DFT-r2SCAN predicts that Re at the Σ5 (001) twist grain boundary in fcc Rh (substituting on the most open Rh site, one solute atom per 0.72 nm²) (remark: this method missed its lab check) has an E_seg vs. substitutional solute in bulk Rh (E_seg < 0: segregation favored) of 0.52 eV.